Calculated properties

With WC, we obtain for the ordered PbS$_{0.5}$Se$_{0.5}$ (100) surface (space group P4/nmm) (4.3 Å thick film) a CBM depth below vacuum of 3.10 eV. With PBE+D3(BJ), we obtain for a nanosheet of 1T-SnSSe (layer number N = 1) (remark: doubtful) a CBM depth below vacuum of 5.05 eV. With DFT (PBEsol), we obtain for the tetragonal zircon bismuth vanadate (110) surface (space group I4$_1$/amd) (7.7 Å thick film) a CBM depth below vacuum of 5.28 eV. Calculations on a sheet of As4Se3S3 with DFT (PBE) (remark: doubtful) yield a CBM depth below vacuum of 3.69 eV. With hybrid DFT (HSE06), we obtain for a sheet of SnBiSbTe4 (space group R3m) (2 layers) (remark: doubtful) a CBM depth below vacuum of 4.27 eV. With TPSS, we obtain for the silicon-I (111) surface (film thickness: 6.3 Å, termination: H) a CBM depth below vacuum of 3.46 eV. Calculations on a nanosheet of alpha-bismuth selenide (layer count 3) with PBE+D3(BJ) yield a CBM depth below vacuum of 5.10 eV. With DFT (r2SCAN), we obtain for the YSc$_2$InN$_4$ (100) surface (space group I4/mmm) (9.3 Å thick film) a CBM depth below vacuum of 2.41 eV. With HSEsol, we obtain for the chalcopyrite magnesium silicon arsenide (110) surface (8.4 Å thick film) a CBM depth below vacuum of 4.18 eV. With HSE06@PBE, we obtain for a nanosheet of ordered In$_{0.5}$Ga$_{0.5}$Te a CBM depth below vacuum of 3.47 eV. Calculations on a thin (100)-oriented layer of Al$_3$N$_2$As (with a thickness of about 10 Å, orientation given in the ordered crystal's own axes) with PBE+D4 yield a CBM depth below vacuum of 3.87 eV. Calculations on a neutral hydrogen vacancy (V$_{\mathrm{H}}$) (site 1 of 2) in a sheet of CaH$_4$CdO$_4$ (20-atom simulation cell) with RPBE (remark: doubtful) yield a CBM depth below vacuum of 4.34 eV. Calculations on a nanosheet of ordered MoS$_{1.5}$Se$_{0.5}$ (space group C2/m) (layer count 2) with DFT-LDA yield a CBM depth below vacuum of 4.27 eV. Calculations on a nanosheet of CdCl2-type nickel iodide (space group R$\bar{3}$m) (layer count 2) with DFT (PBEsol) (remark: not the ground state) yield a CBM depth below vacuum of 5.03 eV. Calculations on the ordered Sb$_2$Se$_{0.5}$Te$_{2.5}$ (010) surface (space group C2/m) (8.5 Å thick film) with DFT (PBE) yield a CBM depth below vacuum of 3.91 eV. Calculations on the calcium sulfate (110) surface (space group F$\bar{4}$3m) (6.0 Å thick film) with HSE06@PBE yield a CBM depth below vacuum of 1.93 eV. With rev-vdW-DF2, we obtain for a nanosheet of 1T-platinum disulfide (layer count 2) a CBM depth below vacuum of 4.99 eV. Calculations on the (11-20) surface of CaCdF4 (space group R-3m) (7.6 Å film) with DFT (PBE) yield a CBM depth below vacuum of 2.90 eV. Calculations on antimony incorporated on the tellurium sublattice (Sb$_{\mathrm{Te}}$) in a sheet of InTeI (Sb doping level: 25%) with DFT (r2SCAN) (remark: doubtful: the cell isn't fully relaxed) yield a CBM depth below vacuum of 5.63 eV. With PW91+U, we obtain for the (110) surface of chalcopyrite CuAlS2 (space group I-42d) (7.6 Å film) a CBM depth below vacuum of 3.80 eV. Calculations on the MgCoO$_2$ (100) surface (space group Pmn2$_1$) (9.8 Å thick film) with PBE0 (remark: not the ground state) yield a CBM depth below vacuum of 2.37 eV. With r2SCAN+rVV10, we obtain for a sheet of Ga6Te3Se2S (remark: doubtful) a CBM depth below vacuum of 3.72 eV. Calculations on a nanosheet of skippenite (Bi$_2$Se$_2$Te) (space group R$\bar{3}$m) (layer count 3) with PBE+D3(BJ) yield a CBM depth below vacuum of 4.80 eV. Calculations on the Ga$_4$AlAs$_4$Sb (010) surface (space group Cm) (6.1 Å thick film) with DFT (PBE) yield a CBM depth below vacuum of 4.70 eV.